| Compound | Symmetry | System | Theory | Remark | Result |
|---|---|---|---|---|---|
| Hf adatom on Nb(110) | - | - | transition-state theory on r2SCAN+rVV10 | this method missed its lab check on barriers | hop frequency per pathway in the easiest direction at 25 °C 4.5e+07 s⁻¹; hop frequency per pathway in the easiest direction at 100 °C 3.5e+08 s⁻¹; hop frequency per pathway in the easiest direction at 250 °C 3.6e+09 s⁻¹; hop frequency per pathway in the easiest direction at 400 °C 1.3e+10 s⁻¹ |
| reaction Al(N(CH3)2)2(acac)* → Al(N(CH3)2)(acac)* + N(CH3)2* on Al-terminated Ni2Al3(10-11) | - | acac: acetylacetonate | optB88-vdW//rev-vdW-DF2 | the same calculation in rev-vdW-DF2 missed its lab check | Ea from the adsorbed reactant 0.53 eV; transition-state energy referenced to the vapor-phase reactant -3.20 eV |
| sapphire (Al2O3) | - | bismuth at the aluminum position, charge -1, spin 1/2, about C3 symmetry, nucleus: Bi with 3 O at 2.14 Å, part of the defect and with the most spin | r2SCAN on HSE06 geometries | - | spin density integrated over the atom's Voronoi cell 0.489 electrons |
| amorphous In-Ga-Zn oxide (In:Ga:Zn = 10:1:1) | - | In atom (bonded to 5 O at 2.07 to 2.31 Å), defect-free, quenched sample 7 | HSE06 on r2SCAN geometries | such values missed their lab check, which had only other elements; a learned potential made the glass | ¹¹⁵In quadrupolar coupling constant C_Q -183 MHz |
| ordered Mg₀.₁₂₅Zn₀.₈₇₅Se | F4̄3m, No. 216 | phosphorus interstitial (Pᵢ), an ordered alloy, in the growth that favours it most, with chemical potentials relative to the elements of 0 eV for P | r2SCAN with HSE06 band edges | a lower state may be missing; the guest may have taken a host atom's site; an unsure finite-size correction; not checked against measurements | formation energy at the VBM for charge state +3 1.50 eV |
| zinc-blende InP | F-43m | interstitial H, charge 0, spin 1/2, about C3v symmetry, nucleus: H with 1 P at 1.46 Å, part of the defect, 4.48 Å from the atom with the most spin | PBEsol on HSE06 geometries | this charge is never the stable one | ¹H Fermi contact coupling 190 MHz; T(¹H) (A∥ = A_iso + 2T) 0.96 MHz; spin density integrated over the atom's Voronoi cell 0.103 electrons |
| polar orthorhombic (Pca21) ZrO2 with Sc on 6.25% of the cation sites and H on 3.12% of the anion sites | - | stress-free, one quasi-random Zr30Sc2O62H2 cell | HSE06 on r2SCAN+rVV10 geometries | not checked against measurements | calculated band gap (counting any defect levels) 5.40 eV |
| bare CoO(100) | - | reaction Co* + Ga(CH3)3(g) → [1 Ga in Co's place, with 1 CH3 adsorbed]* + Co(CH3)2(g) at a top Co atom (originally bonded to 5 O), 1.42 nm² cell | r2SCAN+rVV10 | not checked against measurements | energy change of the conversion reaction 1.47 eV |